Computed values

Q: What does WC give for Rb2MnI6 in Fm-3m?
A: The theoretical band gap is 0.00 eV.

Task: estimate the HISS result for the (0 1 0) Al3 Ta1 Ti2 surface in Cmmm (5.9 Å thick).
Answer: work function 4.29 eV